Simulation summary

crystal, space group, case, method, remark, result, experimental value
H₄FeO₂Br₂, C2/m, spins up-up-down-down, HSE, "doubtful: the run may have ended in a false, metastable or unconverged electronic or spin state", largest single-site spin moment (m_max) 3.642 μB, -
CuFr₄Br₃, Cmmm, -, r²SCAN, -, E_form -1.37 eV/atom, -
Ni₃PtFe₂Mn₄, P4mm, -, rMS-RPBEl, -, net magnetization 1.50 μB/atom, -
Cu₂USi₂, I4/mmm, -, rVV10, doubtful: it includes the strain energy of another functional's geometry, E_form -0.29 eV/atom, -
C₆H₄F₄Br₂N₂, P-1, -, r2SCAN+D3(BJ)-ATM, -, cell volume per atom 13.4 Å3/atom, -
C₇H₉N, C2/c, at 1.5 GPa, rVV10, -, theoretical VBM–CBM gap 3.28 eV, -
Ni₂PdRhGe₂, P4mm, -, DFT-LDA, doubtful: it includes the strain energy of another functional's geometry, E_form -0.49 eV/atom, -
ZnCaOTe, P6₃mc, -, MACE-MPA-0 (machine-learned potential), -, E_form -1.69 eV/atom, -
Ag₂ScNaCl₆, R3, at 6 GPa, evGW0@PBEsol, -, theoretical VBM–CBM gap 5.86 eV, -
alpha-InCuSe₂, -, -, r²SCAN, -, E_form -0.56 eV/atom, formation enthalpy = -200 kJ/mol
MgVF5, C2/c, on the lattice of MgInF5, r²SCAN, -, net magnetization 0.29 μB/atom, -
Cu₆PtGe, P-6m2, -, GGA-PBEsol, -, theoretical VBM–CBM gap 0.00 eV, -